compound, symmetry, method, remark, "product of bulk resistivity and electron mean free path for current along a, with constant mean free path [×10⁻¹⁶ Ω m²]", ρ₀λ product along b (constant mean free path approximation) [×10⁻¹⁶ Ω m²], "product of bulk resistivity and electron mean free path for current along c, with constant mean free path [×10⁻¹⁶ Ω m²]", "product of bulk resistivity and electron mean free path, averaged over current directions, with constant mean free path [×10⁻¹⁶ Ω m²]"
orthorhombic TaIr, Pmma, r2SCAN + SOC, not checked against measurements; the phonons aren't converged; the lattice has imaginary phonons at 295 K in one or more functionals, 14.6, 6.46, 10.6, 9.44